DFT (r2SCAN) predicts that Cs3PbO3I (space group P6_3/m) has an atomic volume of 33.9 A^3/atom.
DFT (r2SCAN) predicts that Ba2PdPt2B2 (space group Cmcm) has a density of 10.04 g/cm3, an energy above the convex hull of competing phases of 172 meV/atom, a crystal binding energy relative to isolated atoms of 5.09 eV per atom and a DOS at E_F of 0.41 per eV per atom.
hybrid DFT (HSE06) gives Th3Pd3Sb4 (space group I-43d) a calculated direct band gap of 1.39 eV.
r2SCAN+rVV10 gives sodium jarosite (NaFe3(SO4)2(OH)6) (remark: the magnetic order is undecided) a maximum local magnetic moment of 3.94 Bohr magnetons, a magnetization of 0.23 T and a FM stabilisation energy against the most favourable competing order of -111 meV per magnetic atom.